| formula | space group | method | remark | result |
|---|---|---|---|---|
| HfAgAuZn | F-43m | r²SCAN | - | interband contribution to ε_2 at 0.5 eV 2.0; interband contribution to ε_2 at 0.75 eV 31; interband contribution to ε_2 at 1 eV 37; interband contribution to ε_2 at 1.25 eV 31; interband contribution to ε_2 at 1.5 eV 25; interband contribution to ε_2 at 2 eV 11 |
| Ca4SiAs | P4/mmm | r²SCAN | metallic, and in good metals electrons carry most of the heat | bulk-to-shear modulus ratio 1.56; longitudinal acoustic velocity 5.59 km/s; transverse speed of sound 3.29 km/s; Debye velocity 3.64 km/s; Debye temperature T_D 352 K; minimum lattice thermal conductivity 0.71 W/mK |
| MgV4GaC2 | P-6m2 | r²SCAN | - | elastic shear modulus 107 GPa; E-modulus 260 GPa; ν 0.21; density 5.35 g/cm³; K 149 GPa; elastic anisotropy (universal index) 0.07 |
| Sc2Mn4Ga3C3 | C2/c | r²SCAN | - | formation energy from the elements -0.41 eV per atom |
| K3Mg2F7 | I4/mmm | r²SCAN | - | shortest Mg–F bond length 1.99 angstrom; shortest K–F bond length 2.62 angstrom |
| Ca2Fe6P5 | I4/mmm | r²SCAN | - | elastic shear modulus 37.8 GPa; E-modulus 95.2 GPa; ν 0.26; density 4.74 g/cm³; K 60.3 GPa; elastic anisotropy (universal index) 0.91 |
| SrAgF4 | C2/m | r²SCAN | - | single-crystal elastic constant C46 -0.7 GPa |
| YMg2Sn3 | Cmmm | r²SCAN | - | interband contribution to ε_2 at 3 eV 15; interband contribution to ε_2 at 5 eV 5.9 |